Calculated properties

LC-ωPBE-D3(BJ)/SMD//B3LYP-D4 with no outer waters and a literature proton hydration energy gives the ionization equilibrium [Sn(OH)(H2O)3]⁺ ⇌ H⁺ + [Sn(OH)2(H2O)] + H2O in aqueous media (remark: the same calculation in ωB97M-V/SMD missed its lab check; the method's mean absolute error on like measurements is 4.1 log units) a dissociation constant (pKa, 25 °C) of 3.2.
one-shot HSE06 on r²SCAN+rVV10 orbitals and geometries predicts that an unsupported (11-20) nanosheet of 10 cation layers taken from the wurtzite polymorph of ZnO (P6_3mc) (NH substituted for O on both faces, 1 per face per 29 Å² cell) (remark: not checked against measurements; sensitive to the arrangement of H; the k-mesh can miss a band edge) has an average bulk-based EA of the two surfaces of 3.89 eV.
r²SCAN predicts that a single interstitial Ir atom in a-Si3N4 (charge state -1, averaged over the lowest-energy site in each cell) (remark: a learned potential made the glass; the guest binds to a flaw of the glass in some cells) has a Bader charge of Ir of -0.87 e and a total spin moment M_tot of 0 μB.
PBE0-D3(BJ)/SMD//B3LYP-D4 predicts that Si–O bond cleavage in Si(OH)3-OAs(OH)2 (a cluster model of As-doped oxide) by aqueous H3PO4 (3 added explicit waters, c(etchant) = 1 mol/L, along the associative path) (remark: this method missed its lab check; the change with temperature is unreliable) has a lg(k/s⁻¹) per bond from Eyring theory at 80 °C and c(etchant) = 1 mol/L of 2.0 and a lg(k/s⁻¹) per bond from Eyring theory at 160 °C and c(etchant) = 1 mol/L of 1.9.
r²SCAN gives an O atom (bonded to 1 In and 2 Ga; 3.39 Å from the defect) at interstitial H (charge -1; as H on metal; nearest metals Ga at 1.6 Å, Zn at 2.5 Å, Zn at 2.8 Å, Ga at 3.1 Å and Ga at 3.2 Å) in a-InGaZnO4 model prepared by cooling at 270 K/ps (remark: such values missed their lab check; a learned potential made the glass; usually not the lowest form at this charge) an oxygen-17 quadrupolar coupling C_Q of 4.80 MHz and a ηQ of 0.67.
r²SCAN+rVV10//rev-vdW-DF2 predicts that the dissociation of adsorbed SiClI2 into adsorbed SiClI and I on the Co/Si-terminated CoSi(100) surface (remark: the same calculation in rev-vdW-DF2 missed its lab check; the slab's lower magnetic state isn't used) has an energy barrier for the surface reaction from the adsorbed initial state of 0.21 eV.
ωB97M-V//ωB97X-D3(BJ) predicts that gaseous SiCpH2 (name: (cyclopentadienyl)dihydridosilicon) (remark: not checked against measurements) has a vertical IP of 7.54 eV, an adiabatic ionization potential of 5.99 eV, a vertical first electron affinity of 0.94 eV, an adiabatic electron affinity (AEA) for forming the rearranged anion of 1.68 eV and a vertical photodetachment energy of the anion in its rearranged form of 2.39 eV.
r²SCAN+rVV10//rev-vdW-DF2 gives MoO2Br2(a) → MoO2Br(a) + Br(a) on the Mo(110) surface with a preadsorbed oxygen density of 6.2 atoms/nm² (A = 1.12 nm²) (remark: the same calculation in rev-vdW-DF2 missed its lab check on clean surfaces' barriers; the layer rearranges into a higher form than its reference, and a lower one may exist; it may split as it lands) an energy barrier for the surface reaction from the adsorbed initial state of 0.37 eV.
PBEsol ΔSCF on HSE06 geometries gives an O atom (bonded to 2 Si at 1.62 to 1.63 Å with an angle of 154°; 0.8 Å into the Si from the interface) in a stack of SiO2-covered Si(110) (model #2) (remark: atoms' shifts narrowly missed their lab check; one small model of the interface; includes this model's interface dipole) a core-level shift (CLS) of O 1s from its mean binding energy at interior sites of the amorphous SiO2 of -1.13 eV, a ΔEB(O 1s, initial state) relative to the amorphous SiO2 interior mean of 0.07 eV and a final-state contribution to the O 1s core-level shift relative to the mean line inside the amorphous SiO2 of -1.20 eV.
PBE0-D3(BJ) predicts that the gas-phase reaction [YCl3]2 → 2 YCl3 (remark: not checked against measurements) has a ΔH_diss at 298 K of 206.7 kJ/mol and a molar reaction entropy Δ_rS_m at 298 K and 1 bar of 170 J/(mol K).
optB88-vdW//rev-vdW-DF2 predicts that SiH2I adsorbed on the O-precovered (12.1 nm⁻²), Si-terminated (112) surface of tetragonal MoSi2 (A = 1.24 nm²) (remark: the same calculation in rev-vdW-DF2 missed its lab check on clean surfaces; the surface itself rearranges; the layer has a lower arrangement that the search missed; may include a further rebuilding of the surface) has a formation energy relative to SiH4(g), HI(g) and H2(g) of -1.34 eV and a change in E_ads with respect to the pristine surface (positive = less strongly bound) of 0.44 eV.
HSE06 predicts that the boron interstitial (B_i) in tetragonal BaTiO3 (chemical potentials referenced to the elemental phases) (remark: the perfect host is probably unstable at 0 K; a lower state may be missing; not checked against measurements) has a defect formation energy at mid-gap of -2.53 eV, a thermodynamically stable charge state at EF = E_VBM + Eg/2 of 3 e and an E_f(q = +3, EF = E_VBM) of -7.58 eV.
RPBE gives the Rh adatom on the mixed Al/Rh-terminated RhAl(110) surface (CsCl structure) (bulk-truncated surface) (remark: the same calculation in r2SCAN missed its lab check on pure metals' adatoms; uses lower magnetic states in which it wasn't relaxed) an activation energy for migration along [001] of 0.84 eV, a sum of formation and migration energies for diffusion along [001], stoichiometric composition at 300 °C of 2.56 eV, a migration barrier across [001] of 0.84 eV and an activation energy Q for diffusion transverse to [001], formation plus migration, at exact stoichiometry and 300 °C of 2.56 eV.
PBE0-D3(BJ)//ωB97X-D3(BJ) predicts that the gas-phase abstraction reaction of SiH2Cl2 with CH3 to give SiHCl2 and CH4 has a reaction enthalpy ΔHr (298 K) of -62.8 kJ/mol.
r²SCAN on r²SCAN+rVV10 geometries predicts that one NH3 molecule in amorphous silicon nitride with 20 at.% incorporated H (SiN:H, simulated as Si44N62H26) (passing through a ring of 8 Si and 8 N at one periodic cell's bottleneck, centred 1.26 Å from the nearest atom of the undisturbed structure, closest contact 1.48 Å between H of the gas and N of the glass) (remark: not checked against measurements; the glass is a bond-switching model; for the intact gas, which may also react with the glass) has an activation energy for permeation, from the gas phase to the top of the easiest path through the glass of 2.02 eV and a migration energy Em (deepest site to the peak of the lowest-barrier path across the glass) of 2.88 eV.
scalar-relativistic LDA gives the sulfur–rhodium neutral-atom pair in isolation (lowest state found, E(AB) − E(A) − E(B)) (remark: not checked against measurements) a pair potential V(r) at r = 0.25 Å of 7755.6 eV, a pair potential V(r) at r = 0.3 Å of 5125.6 eV, a pair potential V(r) at r = 0.35 Å of 3564.5 eV, a pair potential V(r) at r = 0.4 Å of 2495.9 eV, a pair potential V(r) at r = 0.45 Å of 1781.0 eV and a pair potential V(r) at r = 0.5 Å of 1304.9 eV.
HISS gives self-trapped holes (a peroxide at charge +2) in amorphous In-Ga-Zn oxide (In:Ga:Zn = 3:1:2) (on atoms within a few Å of an O site at the top of the valence band, originally bonded to Zn at 1.95 Å, Zn at 2.00 Å, In at 2.08 Å, Zn at 2.39 Å) (remark: a learned potential made the glass; not checked against measurements, and a related check on crystals missed; a single hole may be bound too weakly; one site in one model) a (+2/+1) double donor level below the conduction band of 0.57 eV, a (+1/0) donor level below the conduction band of 2.33 eV, a (+2/+1) double donor level above the valence band of 2.40 eV and a (+1/0) donor level above the valence band of 0.64 eV.
scalar-relativistic ωB97M-V gives the beryllium–arsenic neutral-atom pair in isolation (lowest state found, impact parameter b = 0, vs. Ecm) (remark: not checked against measurements) a minimum approach distance at an energy of 1000 eV of 0.3124 angstrom and a minimum approach distance at an energy of 3000 eV of 0.1879 angstrom.
transition-state theory on rev-vdW-DF2//r²SCAN+rVV10 gives the reaction HfCp(NMe2)3 → Hf(C5H5)(NMe2)2* + NMe2* (HfCp(NMe2)3 = (cyclopentadienyl)tris(dimethylamido)hafnium) at a full inhibitor layer of HCOOH (bound by HCOOH → CHO2* + ½ H2; 7.4 per nm²) on bare W(110) surface (1.48 nm² supercell, gas pressure 10 Pa) (remark: not checked against measurements; from a constrained structure, not a true saddle; the final products' energy is unknown; the inhibitors move aside, over an unknown barrier; with estimated vibrations) a log10 of the net rate per site in s⁻¹ at 150 °C, ignoring competing reactions of -55.8, a log10 of the net rate per site in s⁻¹ at 250 °C, ignoring competing reactions of -46.5 and a log10 of the net rate per site in s⁻¹ at 350 °C, ignoring competing reactions of -40.1.
r²SCAN+rVV10 predicts that aniline on the clean Pd(111) surface (undissociated, 0.95 molecules/nm²) has a min. d(C–Pd), adsorbate C to surface Pd of 2.17 angstrom, a largest change in d(C–C) from the free to the adsorbed molecule of 0.063 angstrom and a largest change in d(C–N) from the free to the adsorbed molecule of -0.019 angstrom.
HSE06 predicts that Ce-doped monoclinic HfO2 (P21/c) with 12.5% of cation sites substituted (fully relaxed, single Hf28Ce4O64 SQS) (remark: not checked against measurements) has a shortest lattice parameter of the pseudocubic cell of 5.188 angstrom, a bpc (apc ≤ bpc ≤ cpc) of 5.202 angstrom and a long-axis lattice parameter of the pseudocubic cell of 5.363 angstrom.
r²SCAN-D4//ωB97X-D3(BJ) gives the gas-phase ion-pair formation e⁻ + SnBrI2 → SnI2⁺ (rearranged) + Br⁻ + e⁻ (remark: not checked against measurements) a thermochemical threshold Eth(0 K) of 7.11 eV.
ωB97M-V//ωB97X-D3(BJ) gives the gas-phase dissociation SnMe3Ph⁺ → SnMe2Ph⁺ + CH3 (remark: not checked against measurements) an E_diss at 0 K of 0.66 eV.
r²SCAN ΔSCF on r²SCAN+rVV10 geometries predicts that an O atom (bonded to H and C; donating an H bond to O) of intact adsorbed acetic acid on Ru(0001), with a quarter layer of O in hcp hollows (2×2) (coverage 0.99 per nm²) (remark: not checked against measurements) has an O 1s BE shift (adsorbate-free surface WF added, ref. O bound to H and C in AcOH gas) of -1.64 eV, an initial-state part of the O 1s shift (relative to O bonded to H and C in gaseous AcOH, after adding the adsorbate-free surface's work function) of 1.02 eV and a final-state (screening) part of the O 1s shift (relative to O bonded to H and C in gaseous AcOH, after adding the adsorbate-free surface's work function) of -2.66 eV.
r²SCAN gives hexagonal Cu3Sn (space group #194) (remark: not checked against measurements) a fraction of the Fermi surface area on open sheets of 95 % and a contribution of closed hole sheets to the total Fermi surface area of 5 %.
LDA predicts that anatase TiO2:Er,H (1 Er replacing Ti, 1 interstitial H, 8-formula-unit cell) (minimum-energy configuration among those examined, no residual stress, sp. gr. P1, anatase parent-cell axes (a ≤ b), monodomain at constant strain and 0 K) (remark: the same calculation in r2SCAN+rVV10 missed its lab check; functionals disagree on whether it's polar; the cell is polar, so this may be a frozen ferroelectric's response) has a ΔD/(ε0 ΔE) along b between E = ±1 MV/cm of 46.0, a change in b-axis polarization from 0 to 1 MV/cm, for the stiffer sign of the field of 3.92 μC cm⁻², an energy stored per unit volume in a 1 MV/cm field along the stiffer of the ±b directions of 1.93 J/cm³, an induced polarization along b at 1 MV/cm for the field polarity with the larger response of 4.04 μC cm⁻² and a stored energy density U under an electric field of 1 MV/cm in the more polarizable sense along b of 2.00 J/cm³.
HSE06 gives copper on the titanium site (Cu_Ti) in anatase TiO2 (space group #141) (charge +1, spin 2, about Cs symmetry, nucleus: O with 1 Cu at 1.97 Å and 2 Ti at 2.09 to 2.28 Å, 1.97 Å from the atom with the most spin) (remark: a lower, rearranged state exists) a ¹⁷O isotropic hyperfine coupling constant of -25.2 MHz, a ¹⁷O dipolar hyperfine coupling T (A∥ = a_iso + 2T) of -30.9 MHz, a ¹⁷O CQ of -13.8 MHz, a quadrupolar asymmetry parameter ηQ of 0.47, a local spin population from Voronoi analysis of 1.006 electrons and a s contribution to the site's PAW-sphere spin magnetisation of 0.019 electrons.
HSE06 on r²SCAN+rVV10 geometries gives a 5-layer stack of MoS2 in AbA BaB AcA CaC AcA stacking (sites labeled bottom to top, uppercase for anions and lowercase for cations) (remark: not checked against measurements) an energy of the valence band top at the Gamma point measured from the vacuum level above of -5.779 eV, a share of the VBM partial charge density in layer 1 from the bottom of 3 %, a share of the VBM partial charge density in layer 2 from the bottom of 21 %, a share of the VBM partial charge density in layer 3 from the bottom of 40 %, a share of the VBM partial charge density in layer 4 from the bottom of 29 % and a share of the VBM partial charge density in layer 5 from the bottom of 6 %.
ωB97M-V/SMD//B3LYP-D4 gives the aqueous cleavage of the Si-N bond of Si(NHSiH3)2(NH2)-NHSiH3 (a cluster model of silicon nitride) by HF (3 further explicit waters, etchant at 1 mol/L, an alternative to the lowest path found, associative path) (remark: this method missed its lab check; ωB97M-V's Si-N barriers are far below those from measured etch rates) a Gibbs free energy barrier at 25 °C (largest rise from the reactants or any preceding minimum) of 73.1 kJ/mol.
RPBE//rev-vdW-DF2 gives the reaction 1/2 NiSi(s) + Si2Cl6(g) → 1/2 NiSi2(s) + 3/2 SiCl4(g) (remark: not checked against measurements) a reaction energy from total electronic energies of -0.12 eV, a Gibbs free energy change at 200 °C for gaseous reactants and products each at 1 bar of -0.39 eV, a Gibbs free energy change at 300 °C for gaseous reactants and products each at 1 bar of -0.44 eV and a Gibbs free energy change at 400 °C for gaseous reactants and products each at 1 bar of -0.49 eV.
ωB97X-D3(BJ) predicts that the association complex formed by AlH(CH3)2 and Zn(C2H5)2 in the gas phase before they exchange ligands to yield Al(C2H5)(CH3)2 and ZnH(C2H5) (singlet state) has a zinc–hydrogen distance for the bond that the reaction forms of 3.96 angstrom and a Zn-H Mayer bond order (bond formed by the reaction) of 0.00.
harmonic transition-state theory on rev-vdW-DF2 predicts that the reaction CH2CHC* → CHCHC* + H* on Si-terminated IrSi(011) (axes b < a < c) (remark: this method missed its lab check on barriers) has a log10(kf/s⁻¹) at 200 °C of 5.5, a log10(kf/s⁻¹) at 300 °C of 6.8, a log10(kf/s⁻¹) at 400 °C of 7.7 and a log10 of the reverse reaction rate per site in s⁻¹ at unit coverages and 300 °C of 7.8.